formula & symmetry & case & method & remark & conduction-band effective mass [m₀] & experiment \\
\hline
InAl$_{3}$SbAs$_{3}$ & P3m1, trigonal & (0001) in-plane biaxial strain of +2%, no out-of-plane cell relaxation & DFT (r2SCAN) & - & 0.10 & - \\
Ir$_{4}$P$_{4}$Se$_{3}$S & R3, rhombohedral & - & DFT-PBEsol & - & 0.54 & - \\
PbHg$_{3}$STe$_{3}$ & R3m, rhombohedral & - & MVS & - & 0.21 & - \\
Li$_{7}$VO$_{6}$ & R3, rhombohedral & - & DFT-PBEsol & doubtful & 2.12 & - \\
Li$_{3}$CrH$_{6}$ & C2/m, monoclinic & - & hybrid DFT (HSE06) & - & 0.98 & - \\
LaLuV$_{2}$O$_{8}$ & I-4m2, tetragonal & (100) biaxial strain, ε = -0.8% & DFT (r2SCAN) & - & 1.22 & - \\
MgZnPbTiO$_{6}$ & R3, rhombohedral & lattice parameters set to MgZnPbMnO$_{6}$ values & DFT (r2SCAN) & doubtful & 0.55 & - \\
SbF$_{3}$ & P6$_{3}$/mmc, hexagonal & - & rSCAN & - & 4.79 & - \\
C$_{30}$H$_{36}$Br$_{2}$N$_{2}$O$_{4}$ & P-1, triclinic & - & HISS & doubtful & 4.72 & - \\
KTl$_{2}$TaSe$_{4}$ & I-42m, tetragonal & lattice parameters set to RbTl$_{2}$TaSe$_{4}$ values & hybrid DFT (HSE06) & - & 0.99 & - \\
MgHgS$_{2}$ & P3m1, trigonal & - & HSEsol & - & 0.16 & - \\
LaAg2BiO2Se2 & P4mm & - & DFT (r2SCAN) & - & 0.19 & - \\
Na$_{2}$ScBiSe$_{2}$S$_{2}$ & P2/m, monoclinic & (001) biaxial strain, ε = +1% & DFT (r2SCAN) & doubtful & 0.83 & - \\
LiCd$_{2}$ScTe$_{4}$ & I-42m, tetragonal & - & DFT-PBEsol & - & 0.47 & - \\
RbKCu$_{4}$Cl$_{4}$I$_{2}$ & Pm, monoclinic & - & DFT (r2SCAN) & - & 0.41 & - \\
C$_{2}$H$_{12}$Ga$_{2}$N$_{2}$ & P2$_{1}$/c, monoclinic & at a pressure of 4 GPa & HSE06+D3(BJ) & - & 1.37 & - \\
K$_{3}$AlF$_{6}$ & I4/mmm, tetragonal & - & vdW-DF-cx & - & 0.57 & - \\
CaAt2 & P-3m1 & +3% biaxial strain in the (0001) plane, other dimensions held & DFT (LDA) & - & 0.21 & - \\
Ag$_{2}$HgBr$_{2}$I$_{2}$ & P1, triclinic & - & DFT-PBEsol & - & 0.21 & - \\
Sn$_{2}$CdO$_{3}$ & Pmn2$_{1}$, orthorhombic & lattice parameters set to Sn$_{2}$MgO$_{3}$ values & DFT (LDA) & - & 0.26 & - \\
Pb$_{4}$HfZr$_{3}$S$_{12}$ & Pm, monoclinic & - & DFT-PBEsol & - & 0.73 & - \\
CuC$_{2}$N$_{3}$ & Pnma, orthorhombic & at a pressure of 12 GPa & DFT-PBEsol & - & 0.69 & - \\
Cu$_{2}$HgSiSeS$_{2}$Te & Cm, monoclinic & [001] axis strained uniaxially by +2% & r2SCAN+D3(BJ)+SOC & - & 0.15 & - \\
HP-Bi$_{2}$O$_{3}$ & - & - & r2SCAN+rVV10 & - & 0.32 & - \\
KRuAlH6 & P312 & - & HSEsol & - & 0.87 & - \\
In$_{2}$F$_{3}$ & C2/m, monoclinic & - & DFT (r2SCAN) & - & 0.63 & - \\
36H-SiC & P3m1, trigonal & [0001] axis strained uniaxially by +1.5% & DFT (r2SCAN) & - & 0.52 & unstrained SiC (phase not stated): electron mass = 0.6 m_e (mean value) \\
In$_{2}$O$_{3}$ & C2/m, monoclinic & - & DFT (r2SCAN) & - & 0.16 & In2O3 (Ia-3): electron mass = 0.3 m_e (density-of-states) \\
SrYCuS$_{2}$Se & Cmcm, orthorhombic & - & AK13 & - & 0.85 & - \\
RbMg$_{4}$Sb$_{3}$ & P4/mmm, tetragonal & - & LMBJ & doubtful & 0.31 & - \\
SiH$_{4}$ & I-43m, cubic & at a pressure of 1 GPa & mBEEF & - & 0.91 & - \\
YBO3 & R-3c & - & TASK & - & 1.19 & - \\